Relaxed structures from a DFT study of In at the (11-24)[1-100] symmetric tilt grain boundary in hcp Ru

They can include metastable forms and reference structures, such as a clean host or a free molecule. Learned potentials proposed many of the starting structures, and made any amorphous part.

A periodic cell (InRu119), relaxed in r2SCAN with the first 20 atoms held:
120
Lattice="4.6836 -6.8859 0 4.6836 6.8859 0 0 0 25.7668" pbc="T T T"
Ru 4.286 -2.728 0
Ru 2.739 0.715 0
Ru 7.423 0.715 0
Ru 4.286 4.158 0
Ru 5.076 -5.179 1.162
Ru 1.949 -1.736 1.162
Ru 6.634 -1.736 1.162
Ru 5.076 1.707 1.162
Ru 4.274 -0.718 1.78
Ru 2.751 2.725 1.78
Ru 7.434 2.725 1.78
Ru 4.275 6.168 1.78
Ru 4.274 -0.718 23.987
Ru 2.751 2.725 23.987
Ru 7.434 2.725 23.987
Ru 4.275 6.168 23.987
Ru 5.076 -5.179 24.605
Ru 1.949 -1.736 24.605
Ru 6.634 -1.736 24.605
Ru 5.076 1.707 24.605
Ru 5.043 -3.055 2.612
Ru 1.982 0.386 2.614
Ru 6.665 0.387 2.61
Ru 5.044 3.831 2.613
Ru 4.254 -5.438 3.551
Ru 2.771 -1.994 3.551
Ru 7.454 -1.997 3.551
Ru 4.255 1.447 3.552
Ru 5.072 -0.932 4.327
Ru 1.952 2.51 4.327
Ru 6.635 2.515 4.325
Ru 5.072 5.955 4.324
Ru 4.298 -3.318 5.176
Ru 2.726 0.124 5.178
Ru 7.408 0.126 5.173
Ru 4.299 3.568 5.176
Ru 5.08 -5.692 5.995
Ru 1.945 -2.254 6.001
Ru 6.629 -2.248 5.994
Ru 5.079 1.189 5.999
Ru 4.29 -1.2 6.863
Ru 2.731 2.241 6.856
Ru 7.422 2.242 6.855
Ru 4.289 5.685 6.857
Ru 5.065 -3.575 7.677
Ru 1.957 -0.135 7.677
Ru 6.636 -0.132 7.663
Ru 5.066 3.31 7.678
Ru 4.302 -5.957 8.523
Ru 2.733 -2.516 8.533
Ru 7.414 -2.515 8.519
Ru 4.287 0.929 8.512
Ru 5.104 -1.442 9.319
Ru 1.914 2.004 9.32
Ru 6.608 1.992 9.303
Ru 5.104 5.434 9.301
Ru 4.326 -3.841 10.244
Ru 2.693 -0.39 10.245
Ru 7.414 -0.379 10.182
Ru 4.31 3.046 10.252
Ru 6.625 -2.791 11.018
Ru 5.06 0.713 10.996
Ru 5.082 -6.181 11.087
Ru 1.912 -2.723 11.092
Ru 4.237 -1.753 11.714
Ru 2.737 1.712 11.722
Ru 7.413 1.775 11.712
Ru 4.317 5.161 11.717
Ru 5.085 -4.186 12.884
Ru 1.932 -0.722 12.884
In 6.603 -0.698 12.884
Ru 5.07 2.7 12.884
Ru 2.739 1.714 14.043
Ru 4.319 5.163 14.05
Ru 4.237 -1.75 14.052
Ru 7.414 1.776 14.055
Ru 5.081 -6.18 14.681
Ru 1.914 -2.722 14.676
Ru 6.627 -2.789 14.75
Ru 5.059 0.714 14.773
Ru 4.327 -3.839 15.523
Ru 2.694 -0.387 15.524
Ru 4.31 3.047 15.515
Ru 7.415 -0.378 15.585
Ru 5.105 -1.441 16.45
Ru 1.915 2.006 16.446
Ru 6.609 1.993 16.463
Ru 5.104 5.436 16.467
Ru 4.303 -5.957 17.244
Ru 2.733 -2.515 17.235
Ru 7.415 -2.514 17.248
Ru 4.287 0.93 17.256
Ru 5.064 -3.574 18.089
Ru 1.959 -0.135 18.09
Ru 6.638 -0.131 18.104
Ru 5.066 3.311 18.088
Ru 4.292 -1.201 18.904
Ru 2.731 2.241 18.911
Ru 7.422 2.243 18.912
Ru 4.289 5.684 18.911
Ru 5.081 -5.69 19.772
Ru 1.947 -2.253 19.766
Ru 6.63 -2.247 19.774
Ru 5.079 1.19 19.768
Ru 4.301 -3.319 20.593
Ru 2.725 0.124 20.589
Ru 7.408 0.126 20.594
Ru 4.301 3.567 20.593
Ru 5.073 -0.932 21.441
Ru 1.953 2.511 21.441
Ru 6.636 2.515 21.442
Ru 5.073 5.955 21.443
Ru 4.255 -5.438 22.215
Ru 2.771 -1.994 22.216
Ru 7.454 -1.997 22.216
Ru 4.256 1.446 22.215
Ru 5.045 -3.055 23.155
Ru 1.982 0.386 23.154
Ru 6.665 0.387 23.157
Ru 5.045 3.831 23.154

A periodic cell (InRu119), relaxed in r2SCAN with the first 20 atoms held:
120
Lattice="4.6836 -6.8859 0 4.6836 6.8859 0 0 0 25.7668" pbc="T T T"
Ru 4.286 -2.728 0
Ru 2.739 0.715 0
Ru 7.423 0.715 0
Ru 4.286 4.158 0
Ru 5.076 -5.179 1.162
Ru 1.949 -1.736 1.162
Ru 6.634 -1.736 1.162
Ru 5.076 1.707 1.162
Ru 4.274 -0.718 1.78
Ru 2.751 2.725 1.78
Ru 7.434 2.725 1.78
Ru 4.275 6.168 1.78
Ru 4.274 -0.718 23.987
Ru 2.751 2.725 23.987
Ru 7.434 2.725 23.987
Ru 4.275 6.168 23.987
Ru 5.076 -5.179 24.605
Ru 1.949 -1.736 24.605
Ru 6.634 -1.736 24.605
Ru 5.076 1.707 24.605
Ru 5.048 -3.055 2.616
Ru 1.987 0.39 2.615
Ru 6.671 0.391 2.61
Ru 5.047 3.833 2.613
Ru 4.264 -5.432 3.55
Ru 2.78 -1.992 3.549
Ru 7.463 -1.995 3.552
Ru 4.267 1.451 3.551
Ru 5.088 -0.938 4.337
Ru 1.964 2.511 4.329
Ru 6.649 2.506 4.338
Ru 5.087 5.957 4.325
Ru 4.317 -3.316 5.183
Ru 2.742 0.126 5.177
Ru 7.425 0.124 5.18
Ru 4.319 3.57 5.179
Ru 5.095 -5.694 6.002
Ru 1.963 -2.247 5.993
Ru 6.648 -2.247 6
Ru 5.1 1.193 6.002
Ru 4.319 5.693 6.846
Ru 4.313 -1.191 6.854
Ru 2.754 2.249 6.856
Ru 7.443 2.245 6.857
Ru 5.101 -3.567 7.693
Ru 1.983 -0.121 7.686
Ru 6.67 -0.136 7.689
Ru 5.096 3.311 7.69
Ru 4.332 -5.951 8.539
Ru 2.763 -2.516 8.514
Ru 7.437 -2.503 8.494
Ru 4.321 0.95 8.523
Ru 5.135 -1.431 9.288
Ru 1.954 1.969 9.33
Ru 6.646 2.008 9.313
Ru 5.135 5.428 9.29
Ru 4.318 -3.827 10.245
Ru 2.707 -0.419 10.195
Ru 7.453 -0.364 10.194
Ru 4.393 3.036 10.258
Ru 5.137 -6.137 11.108
Ru 1.953 -2.752 11.087
Ru 5.149 0.697 11.084
In 6.7 -2.819 11.344
Ru 4.259 -1.654 11.732
Ru 2.855 1.562 11.733
Ru 7.445 1.716 11.716
Ru 4.414 5.265 11.738
Ru 1.968 -0.748 12.846
Ru 5.096 2.716 12.888
Ru 4.981 -4.214 12.994
Ru 6.597 -0.617 12.987
Ru 2.669 1.751 14.044
Ru 4.255 -1.733 14.062
Ru 7.38 1.739 14.066
Ru 4.22 5.158 14.054
Ru 5.053 -6.195 14.708
Ru 1.902 -2.735 14.683
Ru 6.582 -2.732 14.714
Ru 5.041 0.709 14.698
Ru 2.67 -0.389 15.497
Ru 7.345 -0.392 15.543
Ru 4.278 3.041 15.518
Ru 4.276 -3.845 15.552
Ru 5.075 5.426 16.446
Ru 5.072 -1.445 16.465
Ru 1.883 1.995 16.465
Ru 6.559 1.994 16.461
Ru 4.265 -5.967 17.241
Ru 2.695 -2.514 17.236
Ru 7.383 -2.518 17.239
Ru 4.255 0.924 17.238
Ru 5.037 -3.574 18.092
Ru 1.929 -0.13 18.087
Ru 6.611 -0.13 18.094
Ru 5.034 3.313 18.085
Ru 4.262 -1.202 18.908
Ru 2.71 2.242 18.908
Ru 7.394 2.241 18.905
Ru 4.264 5.684 18.906
Ru 5.057 -5.695 19.769
Ru 1.924 -2.249 19.77
Ru 6.608 -2.249 19.774
Ru 5.056 1.197 19.769
Ru 4.283 -3.321 20.589
Ru 2.705 0.122 20.587
Ru 7.39 0.124 20.591
Ru 4.283 3.565 20.587
Ru 5.058 -0.932 21.441
Ru 1.939 2.51 21.441
Ru 6.622 2.509 21.439
Ru 5.058 5.954 21.439
Ru 4.244 -5.44 22.214
Ru 2.759 -1.999 22.213
Ru 7.444 -1.998 22.215
Ru 4.244 1.444 22.213
Ru 5.039 -3.054 23.154
Ru 1.976 0.388 23.154
Ru 6.659 0.388 23.155
Ru 5.039 3.832 23.155

A periodic cell (InRu119), relaxed in r2SCAN with the first 20 atoms held:
120
Lattice="4.6836 -6.8859 0 4.6836 6.8859 0 0 0 25.7668" pbc="T T T"
Ru 4.286 -2.728 0
Ru 2.739 0.715 0
Ru 7.423 0.715 0
Ru 4.286 4.158 0
Ru 5.076 -5.179 1.162
Ru 1.949 -1.736 1.162
Ru 6.634 -1.736 1.162
Ru 5.076 1.707 1.162
Ru 4.274 -0.718 1.78
Ru 2.751 2.725 1.78
Ru 7.434 2.725 1.78
Ru 4.275 6.168 1.78
Ru 4.274 -0.718 23.987
Ru 2.751 2.725 23.987
Ru 7.434 2.725 23.987
Ru 4.275 6.168 23.987
Ru 5.076 -5.179 24.605
Ru 1.949 -1.736 24.605
Ru 6.634 -1.736 24.605
Ru 5.076 1.707 24.605
Ru 5.044 -3.053 2.611
Ru 1.983 0.39 2.611
Ru 6.666 0.392 2.611
Ru 5.044 3.834 2.612
Ru 4.255 -5.434 3.548
Ru 2.771 -1.993 3.552
Ru 7.457 -1.987 3.551
Ru 4.259 1.45 3.553
Ru 5.077 -0.925 4.323
Ru 1.956 2.517 4.322
Ru 6.637 2.518 4.324
Ru 5.075 5.962 4.325
Ru 4.302 -3.311 5.176
Ru 2.729 0.13 5.172
Ru 7.413 0.121 5.185
Ru 4.302 3.572 5.181
Ru 5.084 -5.681 5.996
Ru 1.955 -2.241 5.997
Ru 6.63 -2.244 5.998
Ru 5.081 1.204 6.002
Ru 2.743 2.254 6.837
Ru 4.291 -1.191 6.859
Ru 7.427 2.252 6.851
Ru 4.298 5.698 6.86
Ru 5.057 -3.561 7.666
Ru 1.966 -0.12 7.675
Ru 6.648 -0.119 7.682
Ru 5.081 3.322 7.654
Ru 4.299 -5.955 8.538
Ru 2.741 -2.507 8.546
Ru 7.421 -2.512 8.531
Ru 4.295 0.941 8.54
Ru 5.099 -1.426 9.303
Ru 1.91 2.019 9.259
Ru 6.609 2.011 9.302
Ru 5.12 5.46 9.324
Ru 2.723 -0.442 10.2
Ru 4.371 3.112 10.159
Ru 4.344 -3.824 10.268
Ru 7.413 -0.339 10.255
Ru 6.585 -2.641 11.026
Ru 5.001 -6.221 11.06
Ru 1.923 -2.723 11.116
Ru 5.155 0.686 11.059
Ru 4.293 -1.707 11.716
In 2.737 1.752 11.729
Ru 7.42 1.766 11.727
Ru 4.262 5.142 11.715
Ru 5.083 -4.161 12.944
Ru 6.64 -0.733 12.903
Ru 1.934 -0.732 12.952
Ru 5.093 2.74 12.953
Ru 4.279 -1.726 14.055
Ru 7.424 1.717 14.056
Ru 4.29 5.152 14.053
Ru 2.715 1.713 14.187
Ru 5.081 -6.197 14.69
Ru 1.935 -2.751 14.689
Ru 6.608 -2.734 14.689
Ru 5.092 0.699 14.667
Ru 4.313 -3.849 15.537
Ru 2.691 -0.426 15.541
Ru 7.387 -0.408 15.522
Ru 4.339 3.041 15.546
Ru 5.104 -1.465 16.455
Ru 1.899 1.977 16.496
Ru 6.598 1.973 16.459
Ru 5.103 5.426 16.462
Ru 4.286 -5.974 17.244
Ru 2.725 -2.533 17.246
Ru 7.409 -2.529 17.241
Ru 4.296 0.914 17.24
Ru 5.057 -3.584 18.088
Ru 1.954 -0.144 18.098
Ru 6.634 -0.145 18.087
Ru 5.065 3.3 18.088
Ru 4.285 -1.205 18.911
Ru 2.735 2.23 18.918
Ru 7.414 2.231 18.91
Ru 4.285 5.675 18.909
Ru 5.077 -5.697 19.776
Ru 1.945 -2.257 19.776
Ru 6.627 -2.257 19.773
Ru 5.077 1.187 19.774
Ru 4.298 -3.328 20.59
Ru 2.721 0.115 20.594
Ru 7.405 0.116 20.59
Ru 4.299 3.56 20.592
Ru 5.071 -0.94 21.44
Ru 1.951 2.505 21.442
Ru 6.635 2.504 21.44
Ru 5.071 5.946 21.439
Ru 4.253 -5.446 22.215
Ru 2.769 -2.003 22.218
Ru 7.452 -2.003 22.216
Ru 4.254 1.44 22.216
Ru 5.044 -3.056 23.157
Ru 1.98 0.386 23.156
Ru 6.664 0.385 23.155
Ru 5.045 3.829 23.156

A periodic cell (InRu119), relaxed in r2SCAN with the first 20 atoms held:
120
Lattice="4.6836 -6.8859 0 4.6836 6.8859 0 0 0 25.7668" pbc="T T T"
Ru 4.286 -2.728 0
Ru 2.739 0.715 0
Ru 7.423 0.715 0
Ru 4.286 4.158 0
Ru 5.076 -5.179 1.162
Ru 1.949 -1.736 1.162
Ru 6.634 -1.736 1.162
Ru 5.076 1.707 1.162
Ru 4.274 -0.718 1.78
Ru 2.751 2.725 1.78
Ru 7.434 2.725 1.78
Ru 4.275 6.168 1.78
Ru 4.274 -0.718 23.987
Ru 2.751 2.725 23.987
Ru 7.434 2.725 23.987
Ru 4.275 6.168 23.987
Ru 5.076 -5.179 24.605
Ru 1.949 -1.736 24.605
Ru 6.634 -1.736 24.605
Ru 5.076 1.707 24.605
Ru 5.045 -3.054 2.61
Ru 1.979 0.392 2.615
Ru 6.665 0.387 2.616
Ru 5.045 3.826 2.624
Ru 4.26 -5.438 3.553
Ru 2.772 -1.987 3.553
Ru 7.452 -1.985 3.559
Ru 4.252 1.454 3.557
Ru 5.083 -0.925 4.313
Ru 1.955 2.515 4.337
Ru 6.638 2.516 4.338
Ru 5.074 5.956 4.327
Ru 4.303 -3.308 5.178
Ru 2.709 0.129 5.172
Ru 7.419 0.128 5.162
Ru 4.299 3.572 5.191
Ru 5.081 -5.677 6.015
Ru 1.945 -2.246 6.007
Ru 6.63 -2.236 6.015
Ru 5.081 1.189 6.019
Ru 4.265 -1.168 6.778
Ru 2.719 2.26 6.864
Ru 7.438 2.27 6.873
Ru 4.295 5.697 6.866
Ru 6.688 -0.076 7.636
Ru 5.075 -3.62 7.66
Ru 1.969 -0.126 7.705
Ru 5.083 3.344 7.708
Ru 2.692 -2.54 8.55
Ru 7.467 -2.547 8.536
Ru 4.271 1.018 8.506
Ru 4.291 -5.958 8.565
In 5.119 -1.424 9.311
Ru 1.916 1.988 9.334
Ru 6.592 1.973 9.333
Ru 5.112 5.443 9.336
Ru 4.306 -3.872 10.322
Ru 2.673 -0.384 10.306
Ru 7.456 -0.365 10.318
Ru 4.339 3.046 10.286
Ru 5.102 -6.19 11.117
Ru 1.934 -2.729 11.118
Ru 6.665 -2.78 11.206
Ru 5.107 0.717 11.184
Ru 2.755 1.729 11.745
Ru 4.307 5.162 11.75
Ru 4.313 -1.706 11.783
Ru 7.408 1.748 11.751
Ru 5.082 -4.184 12.91
Ru 1.935 -0.722 12.926
Ru 6.643 -0.723 12.926
Ru 5.084 2.718 12.896
Ru 4.264 -1.741 14.077
Ru 2.73 1.713 14.069
Ru 7.42 1.716 14.071
Ru 4.288 5.164 14.071
Ru 5.09 -6.186 14.689
Ru 1.928 -2.744 14.679
Ru 6.617 -2.742 14.672
Ru 5.087 0.696 14.676
Ru 4.322 -3.852 15.524
Ru 2.697 -0.404 15.526
Ru 7.38 -0.409 15.523
Ru 4.316 3.036 15.518
Ru 5.112 -1.464 16.456
Ru 1.91 1.982 16.462
Ru 6.593 1.98 16.459
Ru 5.109 5.425 16.463
Ru 4.292 -5.968 17.237
Ru 2.727 -2.526 17.236
Ru 7.411 -2.525 17.234
Ru 4.292 0.917 17.233
Ru 5.064 -3.58 18.088
Ru 1.956 -0.139 18.088
Ru 6.641 -0.136 18.089
Ru 5.062 3.306 18.086
Ru 4.287 -1.208 18.903
Ru 2.735 2.235 18.905
Ru 7.417 2.234 18.905
Ru 4.286 5.678 18.907
Ru 5.077 -5.698 19.77
Ru 1.946 -2.256 19.769
Ru 6.63 -2.254 19.769
Ru 5.077 1.188 19.769
Ru 4.3 -3.326 20.587
Ru 2.723 0.117 20.587
Ru 7.407 0.118 20.588
Ru 4.3 3.56 20.587
Ru 5.072 -0.937 21.438
Ru 1.952 2.505 21.438
Ru 6.635 2.506 21.438
Ru 5.072 5.949 21.439
Ru 4.255 -5.444 22.214
Ru 2.77 -2.002 22.214
Ru 7.454 -2.002 22.214
Ru 4.255 1.441 22.213
Ru 5.044 -3.056 23.154
Ru 1.981 0.388 23.155
Ru 6.664 0.387 23.154
Ru 5.044 3.83 23.155

A periodic cell (InRu119), relaxed in r2SCAN with the first 20 atoms held:
120
Lattice="4.6836 -6.8859 0 4.6836 6.8859 0 0 0 25.7668" pbc="T T T"
Ru 4.286 -2.728 0
Ru 2.739 0.715 0
Ru 7.423 0.715 0
Ru 4.286 4.158 0
Ru 5.076 -5.179 1.162
Ru 1.949 -1.736 1.162
Ru 6.634 -1.736 1.162
Ru 5.076 1.707 1.162
Ru 4.274 -0.718 1.78
Ru 2.751 2.725 1.78
Ru 7.434 2.725 1.78
Ru 4.275 6.168 1.78
Ru 4.274 -0.718 23.987
Ru 2.751 2.725 23.987
Ru 7.434 2.725 23.987
Ru 4.275 6.168 23.987
Ru 5.076 -5.179 24.605
Ru 1.949 -1.736 24.605
Ru 6.634 -1.736 24.605
Ru 5.076 1.707 24.605
Ru 5.045 -3.052 2.61
Ru 1.982 0.391 2.61
Ru 6.668 0.389 2.61
Ru 5.043 3.834 2.608
Ru 4.259 -5.438 3.558
Ru 2.771 -2.001 3.558
Ru 7.457 -1.998 3.552
Ru 4.254 1.447 3.553
Ru 5.077 -0.933 4.329
Ru 1.959 2.508 4.33
Ru 6.637 2.508 4.331
Ru 5.073 5.955 4.332
Ru 4.304 -3.319 5.185
Ru 2.73 0.12 5.177
Ru 7.414 0.121 5.169
Ru 4.304 3.567 5.186
Ru 5.088 -5.694 5.991
Ru 1.948 -2.246 6
Ru 6.638 -2.246 5.998
Ru 5.072 1.202 5.994
Ru 4.294 -1.195 6.864
Ru 7.427 2.241 6.864
Ru 2.742 2.25 6.884
Ru 4.294 5.691 6.869
Ru 6.629 -0.105 7.626
Ru 5.085 -3.559 7.685
Ru 1.971 -0.126 7.681
Ru 5.058 3.317 7.682
Ru 4.333 -5.924 8.49
Ru 7.422 -2.561 8.521
Ru 2.753 -2.498 8.545
Ru 4.311 0.922 8.555
Ru 5.07 -1.481 9.316
Ru 1.918 1.981 9.341
Ru 6.596 2.054 9.292
Ru 5.153 5.409 9.313
In 7.397 -0.378 10.237
Ru 4.347 -3.846 10.273
Ru 2.71 -0.4 10.267
Ru 4.335 3.037 10.26
Ru 5.139 -6.17 11.141
Ru 1.939 -2.723 11.115
Ru 5.04 0.697 11.16
Ru 6.647 -2.786 11.255
Ru 4.292 -1.731 11.738
Ru 2.755 1.701 11.732
Ru 7.406 1.821 11.757
Ru 4.319 5.098 11.765
Ru 5.075 -4.176 12.898
Ru 1.951 -0.731 12.909
Ru 5.084 2.733 12.89
Ru 6.613 -0.699 12.995
Ru 4.279 -1.717 14.068
Ru 2.724 1.723 14.064
Ru 7.409 1.715 14.061
Ru 4.263 5.177 14.077
Ru 5.084 -6.184 14.675
Ru 1.926 -2.737 14.687
Ru 6.604 -2.74 14.681
Ru 5.072 0.71 14.681
Ru 4.312 -3.846 15.518
Ru 2.695 -0.4 15.522
Ru 4.315 3.045 15.519
Ru 7.378 -0.399 15.551
Ru 5.099 -1.456 16.461
Ru 1.904 1.987 16.461
Ru 6.586 1.987 16.456
Ru 5.104 5.431 16.461
Ru 4.288 -5.963 17.234
Ru 2.724 -2.522 17.238
Ru 7.405 -2.524 17.237
Ru 4.285 0.923 17.237
Ru 5.057 -3.576 18.084
Ru 1.952 -0.134 18.088
Ru 6.633 -0.137 18.089
Ru 5.058 3.312 18.087
Ru 4.283 -1.204 18.907
Ru 2.729 2.239 18.906
Ru 7.412 2.239 18.906
Ru 4.282 5.681 18.905
Ru 5.074 -5.694 19.769
Ru 1.942 -2.251 19.769
Ru 6.625 -2.252 19.77
Ru 5.073 1.194 19.77
Ru 4.298 -3.323 20.587
Ru 2.719 0.12 20.587
Ru 7.404 0.121 20.588
Ru 4.297 3.564 20.588
Ru 5.069 -0.935 21.438
Ru 1.95 2.508 21.438
Ru 6.633 2.507 21.438
Ru 5.07 5.951 21.438
Ru 4.253 -5.442 22.213
Ru 2.768 -2 22.213
Ru 7.452 -1.999 22.214
Ru 4.253 1.443 22.214
Ru 5.044 -3.055 23.154
Ru 1.979 0.388 23.155
Ru 6.664 0.388 23.155
Ru 5.043 3.83 23.155

A slab (InRu119, net moment 6.4 μB), relaxed in r2SCAN with the first 20 atoms held:
120
Lattice="4.6836 -6.8859 0 4.6836 6.8859 0 0 0 37.31" pbc="T T F"
Ru 4.282 -0.715 16.455
Ru 2.748 2.728 16.455
Ru 7.431 2.728 16.455
Ru 4.282 6.171 16.455
Ru 5.079 -5.176 17.073
Ru 1.951 -1.733 17.073
Ru 6.635 -1.733 17.073
Ru 5.079 1.71 17.073
Ru 4.288 -2.728 18.237
Ru 2.741 0.715 18.237
Ru 7.425 0.715 18.237
Ru 4.289 4.158 18.237
Ru 5.077 -5.18 19.399
Ru 1.953 -1.737 19.399
Ru 6.638 -1.737 19.399
Ru 5.076 1.706 19.399
Ru 4.279 -0.718 20.015
Ru 2.751 2.725 20.015
Ru 7.434 2.725 20.015
Ru 4.279 6.168 20.015
Ru 4.287 -1.722 6.493
Ru 2.744 1.72 6.493
Ru 7.427 1.72 6.493
Ru 4.287 5.163 6.493
Ru 5.059 -6.206 7.266
Ru 1.97 -2.763 7.266
Ru 6.654 -2.763 7.266
Ru 5.059 0.68 7.266
Ru 4.314 -3.807 7.983
Ru 2.715 -0.365 7.982
Ru 7.399 -0.365 7.982
Ru 4.314 3.079 7.983
Ru 5.087 -1.439 8.863
Ru 1.944 2.005 8.863
Ru 6.628 2.005 8.863
Ru 5.087 5.447 8.863
Ru 4.294 -5.95 9.701
Ru 2.736 -2.507 9.701
Ru 7.42 -2.507 9.701
Ru 4.294 0.935 9.701
Ru 5.073 -3.573 10.542
Ru 1.957 -0.13 10.541
Ru 6.641 -0.13 10.542
Ru 5.073 3.312 10.542
Ru 4.295 -1.191 11.364
Ru 2.735 2.251 11.365
Ru 7.418 2.251 11.365
Ru 4.295 5.694 11.364
Ru 5.087 -5.691 12.215
Ru 1.944 -2.248 12.215
Ru 6.628 -2.248 12.215
Ru 5.086 1.194 12.215
Ru 4.302 -3.311 13.053
Ru 2.728 0.132 13.053
Ru 7.412 0.132 13.053
Ru 4.301 3.574 13.053
Ru 5.075 -0.923 13.898
Ru 1.955 2.52 13.898
Ru 6.639 2.52 13.898
Ru 5.075 5.963 13.898
Ru 4.259 -5.429 14.676
Ru 2.771 -1.987 14.676
Ru 7.455 -1.987 14.677
Ru 4.259 1.457 14.677
Ru 5.048 -3.056 15.612
Ru 1.982 0.387 15.612
Ru 6.666 0.387 15.612
Ru 5.048 3.83 15.612
Ru 5.047 -3.055 20.858
Ru 1.983 0.385 20.858
Ru 6.667 0.389 20.855
Ru 5.046 3.831 20.856
Ru 4.259 -5.436 21.794
Ru 2.773 -1.991 21.794
Ru 7.454 -1.993 21.796
Ru 4.261 1.449 21.798
Ru 5.075 -0.933 22.579
Ru 1.957 2.513 22.578
Ru 6.638 2.515 22.573
Ru 5.076 5.956 22.574
Ru 4.303 -3.316 23.426
Ru 2.728 0.127 23.427
Ru 7.409 0.13 23.424
Ru 4.303 3.57 23.422
Ru 5.086 -5.682 24.241
Ru 1.947 -2.246 24.248
Ru 6.631 -2.237 24.244
Ru 5.086 1.199 24.249
Ru 4.3 -1.197 25.118
Ru 2.735 2.247 25.111
Ru 7.418 2.248 25.107
Ru 4.292 5.689 25.106
Ru 5.077 -3.585 25.941
Ru 1.956 -0.131 25.935
Ru 6.634 -0.135 25.938
Ru 5.079 3.303 25.935
Ru 4.299 -5.958 26.762
Ru 2.727 -2.512 26.772
Ru 7.411 -2.507 26.784
Ru 4.3 0.925 26.766
Ru 5.083 -1.44 27.619
Ru 1.949 2.014 27.617
Ru 6.635 1.993 27.614
Ru 5.082 5.444 27.588
Ru 4.29 -3.837 28.444
Ru 7.419 -0.363 28.439
Ru 4.286 3.067 28.448
Ru 2.741 -0.382 28.454
Ru 5.055 -6.191 29.298
Ru 6.66 -2.772 29.317
Ru 1.95 -2.734 29.318
Ru 5.05 0.7 29.266
Ru 4.349 5.173 30.015
Ru 4.263 -1.763 30.055
Ru 2.729 1.74 30.07
Ru 7.394 1.816 30.072
Ru 5.099 -4.145 30.802
Ru 1.947 -0.64 30.824
Ru 5.074 2.767 30.817
In 6.611 -0.658 31.187

A slab (InRu119, net moment 4.1 μB), relaxed in r2SCAN with the first 20 atoms held:
120
Lattice="4.6836 -6.8859 0 4.6836 6.8859 0 0 0 37.31" pbc="T T F"
Ru 4.282 -0.715 16.455
Ru 2.748 2.728 16.455
Ru 7.431 2.728 16.455
Ru 4.282 6.171 16.455
Ru 5.079 -5.176 17.073
Ru 1.951 -1.733 17.073
Ru 6.635 -1.733 17.073
Ru 5.079 1.71 17.073
Ru 4.288 -2.728 18.237
Ru 2.741 0.715 18.237
Ru 7.425 0.715 18.237
Ru 4.289 4.158 18.237
Ru 5.077 -5.18 19.399
Ru 1.953 -1.737 19.399
Ru 6.638 -1.737 19.399
Ru 5.076 1.706 19.399
Ru 4.279 -0.718 20.015
Ru 2.751 2.725 20.015
Ru 7.434 2.725 20.015
Ru 4.279 6.168 20.015
In 6.547 -0.707 5.343
Ru 4.236 -1.759 6.478
Ru 2.741 1.714 6.484
Ru 7.446 1.746 6.462
Ru 4.305 5.182 6.47
Ru 1.951 -2.765 7.25
Ru 6.663 -2.772 7.247
Ru 5.066 -6.196 7.277
Ru 5.031 0.699 7.255
Ru 4.34 -3.804 7.978
Ru 2.717 -0.372 7.977
Ru 7.422 -0.354 8.048
Ru 4.301 3.091 7.979
Ru 5.083 -1.443 8.843
Ru 6.628 1.993 8.847
Ru 1.945 2.005 8.861
Ru 5.087 5.456 8.867
Ru 4.301 -5.943 9.715
Ru 2.738 -2.518 9.69
Ru 7.416 -2.5 9.705
Ru 4.288 0.933 9.709
Ru 5.074 -3.572 10.538
Ru 1.96 -0.135 10.54
Ru 6.635 -0.135 10.549
Ru 5.074 3.307 10.529
Ru 4.298 -1.191 11.355
Ru 2.735 2.252 11.366
Ru 7.415 2.253 11.361
Ru 4.296 5.693 11.366
Ru 5.09 -5.691 12.218
Ru 1.944 -2.251 12.211
Ru 6.627 -2.248 12.218
Ru 5.087 1.197 12.214
Ru 4.302 -3.311 13.05
Ru 2.728 0.131 13.051
Ru 7.412 0.135 13.056
Ru 4.302 3.577 13.055
Ru 5.075 -0.923 13.898
Ru 1.956 2.519 13.898
Ru 6.637 2.521 13.899
Ru 5.076 5.964 13.896
Ru 4.259 -5.428 14.679
Ru 2.772 -1.987 14.676
Ru 7.454 -1.985 14.677
Ru 4.26 1.456 14.676
Ru 5.048 -3.057 15.61
Ru 1.982 0.386 15.612
Ru 6.665 0.386 15.611
Ru 5.048 3.829 15.611
Ru 5.047 -3.056 20.857
Ru 1.984 0.386 20.858
Ru 6.667 0.388 20.855
Ru 5.046 3.831 20.856
Ru 4.258 -5.437 21.796
Ru 2.772 -1.99 21.793
Ru 7.455 -1.992 21.796
Ru 4.261 1.451 21.798
Ru 5.075 -0.931 22.579
Ru 1.956 2.513 22.578
Ru 6.639 2.514 22.576
Ru 5.075 5.956 22.573
Ru 4.303 -3.316 23.421
Ru 2.728 0.13 23.426
Ru 7.408 0.127 23.427
Ru 4.303 3.569 23.424
Ru 5.083 -5.682 24.245
Ru 1.946 -2.244 24.245
Ru 6.628 -2.237 24.247
Ru 5.085 1.195 24.252
Ru 4.298 -1.199 25.114
Ru 2.733 2.25 25.112
Ru 7.421 2.248 25.107
Ru 4.292 5.69 25.104
Ru 5.076 -3.587 25.937
Ru 1.953 -0.127 25.932
Ru 6.638 -0.132 25.95
Ru 5.08 3.304 25.926
Ru 4.291 -5.963 26.77
Ru 2.723 -2.502 26.768
Ru 7.417 -2.506 26.777
Ru 4.304 0.926 26.768
Ru 5.085 -1.443 27.614
Ru 1.951 2.021 27.621
Ru 6.633 1.992 27.606
Ru 5.086 5.437 27.588
Ru 4.276 -3.847 28.431
Ru 2.741 -0.371 28.442
Ru 4.289 3.049 28.433
Ru 7.39 -0.37 28.514
Ru 5.047 -6.193 29.302
Ru 1.96 -2.73 29.321
Ru 6.66 -2.748 29.3
Ru 5.084 0.689 29.273
Ru 4.272 -1.762 30.032
Ru 7.381 1.796 30.035
Ru 4.35 5.173 29.979
Ru 2.738 1.762 30.082
Ru 5.101 -4.111 30.783
Ru 1.96 -0.635 30.807
Ru 5.075 2.751 30.789
